First-principles data

crystal  case  theory  energy relative to the unstrained cell [meV/atom]  uniaxial stress, positive in tension [GPa]
titanium nitride TiN  uniaxial strain ε = -2.4% along [110]  MEAM (force field)  8.910  -12.67